Computed values

CoAlRuCu intermetallic in I4/mmm, No. 139; optB86b-vdW (remark: doubtful: it includes the strain energy of another functional's geometry); mixing enthalpy with respect to P4/mmm CoRu<sub>2</sub>Cu and P4/mmm CoAl<sub>2</sub>Cu: -62.35 meV per atom